DFT results

optB86b-vdW on r2SCAN geometries run on TaC in Fm-3m, vacancy-mediated migration of Pt, occupying the C lattice site, associated with a missing C atom (remark: not checked against measurements; activation energies built on it missed their lab check) finished: migration barrier (in all three dimensions) = 3.37 eV, top of the highest hop in which the guest moves (above the lowest guest-vacancy pair) = 2.90 eV
HSE06 on r2SCAN geometries run on amorphous-phase InGaZnO4, Ga atom (bonded to 4 O; to 5 O without the defect; 2.19 Å from the defect) at an O vacancy (charge +2; the missing O was bonded to 2 In, 1 Ga and 1 Zn; nearest metals Ga at 2.2 Å, Zn at 2.4 Å, In at 2.4 Å, In at 3.0 Å and Zn at 3.4 Å) (remark: such values missed their lab check; a learned potential made the glass) finished: quadrupole coupling C_Q of ⁷¹Ga = 27.0 MHz
r2SCAN run on alpha-quartz SiO2 in P3221, complex formed by a substitutional P impurity at the Si site and interstitial O (P_Si–O_i), charge -1, atom: O with 1 P at 1.58 Å and 1 Si at 1.84 Å, part of the defect finished: Bader charge of O (ground state) = -1.53 e, change in the Bader charge of O (from the perfect crystal) = 0.09 e
optB88-vdW//r2SCAN+rVV10 run on Cu2O(100) with 5.6 bridging OH per nm² (a model of copper's native oxide), HfCl4 adsorbed on a full inhibitor layer of ethanol (bound by EtOH + OH* → C2H5O* + H2O; 5.6 per nm²), less one molecule per cell,, 1.43 nm² cell (remark: not checked against measurements) finished: molecular adsorption energy (negative if bound) = -0.90 eV